We ran ωB97X-D3(BJ) on gaseous FeCp(OH)⁻ (quartet, anion of: (cyclopentadienyl)(hydroxo)iron) and found that its zero-point energy correction is 2.551 eV. We ran ωB97X-D3(BJ) on gaseous Si(iBu)Cl3⁺ (doublet, cation of: trichloro(isobutyl)silane) and found that its zero-point energy correction is 3.423 eV. When gaseous ScMe2(OH) (name: hydroxodimethylscandium) is calculated with ωB97X-D3(BJ), the zero-point energy correction is 2.163 eV. We ran ωB97X-D3(BJ) on gaseous W(NH2)2⁺ (quartet, cation of: diamidotungsten) and found that its zero-point energy correction is 1.365 eV, its harmonic frequency of the softest vibrational mode is 163 cm-1 and its largest harmonic wavenumber is 3611 cm-1. We ran ωB97X-D3(BJ) on gaseous InCl2I (name: dichloroiodoindium) and found that its zero-point energy correction is 0.079 eV. When gaseous Al(allyl)3⁻ (doublet, rearranged, anion of: tris(allyl)aluminium) is calculated with ωB97X-D3(BJ), the zero-point energy correction is 5.605 eV. We ran ωB97X-D3(BJ) on gaseous Ge(OAc)2⁺ (doublet, cation of: bis(acetato)germanium) and found that its zero-point energy correction is 2.827 eV. We ran ωB97X-D3(BJ) on gaseous Ru(CO)3(py) (name: tricarbonyl(pyridine)ruthenium) and found that its zero-point energy correction is 3.185 eV. When gaseous Al(iPr)3⁻ (doublet, anion of: triisopropylaluminium) is calculated with ωB97X-D3(BJ), the zero-point energy correction is 7.569 eV. We ran ωB97X-D3(BJ) on gaseous Nb(NMe2)4⁺ (singlet, cation of: tetrakis(dimethylamido)niobium) and found that its zero-point energy correction is 9.003 eV. We ran ωB97X-D3(BJ) on gaseous HNO (name: nitroxyl) and found that its zero-point energy correction is 0.389 eV. When gaseous IrH2Cl2⁺ (triplet, cation of: dichlorodihydridoiridium) is calculated with ωB97X-D3(BJ), the zero-point energy correction is 0.507 eV, the harmonic frequency of the softest vibrational mode is 105 cm-1 and the largest harmonic wavenumber is 2477 cm-1.